Computed values

At the PET-OMat-S (machine-learned potential) level, Sc3AgZn8 (P3m1) shows a shear modulus (VRH average) of 35.95 GPa, an E_VRH of 93.62 GPa, a maximum zone-centre phonon frequency ω_max of the modelled cell of 256.8 cm⁻¹, an E_mix (ref. ScZn2 and AgZn2, both P63/mmc) of -26.11 meV atom⁻¹, a νH of 0.302 and an isotropic aggregate VP of 4.469 km s⁻¹.

At the PET-OMat-S (machine-learned potential) level, tetragonal intermetallic AgZn4 (I4/mmm, tetragonal) shows an average volume per atom of 15.6 A^3/atom.

At the r²SCAN+D3(BJ) level, neutral antisite sulfur on the tungsten sublattice in hexagonal ordered W0.5Mo0.5S2 (P-6m2, hexagonal) (24-atom cell) shows a mean outward NN displacement Δr around the defect of 0.025 Å and a maximum host-atom displacement of 0.069 Å.

According to vdW-DF3-opt2, YNiAlGa (Cmc21) has a calculated energy gap of 0.00 eV.

At the DFT (PBEsol) level, a (11-20)-oriented surface of trigonal scandium carbide (Sc2C) (P-3m1, trigonal) (9.9 Å film) shows a work function Φ of 3.05 eV.

According to optB88-vdW, tetragonal intermetallic LaPt2Zn2 (I4/mmm, tetragonal) has a density of states within about 0.4 eV of the Fermi energy of 0.445 states/eV per atom.

According to r2SCAN meta-GGA, a neutral Sn-on-Ca antisite (site 1 of 4) in Ca7Sn2GeN2 (Cmmm) (24-atom cell, from the pure elements) has an E_f of 1.82 eV.

At the HSE06 hybrid DFT level, a substitutional sulfur impurity at the oxygen site (site 2 of 4) in monoclinic BaTeO4 (P21/c, monoclinic) (1 in 32) shows a cell length a of 5.970 Å, a b lattice parameter of 5.106 Å, a lattice constant c of 14.87 Å, an avg. dopant–NN distance (2 neighbors) of 2.414 Å and a change in average atomic volume of 1.932 %.

At the HSE06 hybrid DFT level, a (010)-oriented surface of monoclinic rubidium strontium tin selenide (Rb2SrSn2Se4) (C2/m, monoclinic) (8.4 Å film) shows a ⟨dNN⟩ of 2.765 Å, a film thickness measured between the outermost atomic centers of 7.974 Å and a minimum interatomic distance of 2.526 Å.

At the PET-OMat-S (machine-learned potential) level, D019 Ti3In shows an average volume per atom of 18.2 A^3/atom.

According to r2SCAN meta-GGA, cubic intermetallic TaW (Fd-3m, cubic) has a cell length a of 6.448 Å, a volumetric mass density of 18.07 g/cm3, a ⟨dNN⟩ of 2.792 Å and a minimum interatomic distance of 2.792 Å.

At the HISS+SOC level, monoclinic Pb3GeSe4 (Pm, monoclinic) (remark: doubtful: it includes the strain energy of another functional's geometry) shows an E_mix (ref. GeSe and PbSe, both R-3m) of 19.30 meV atom⁻¹.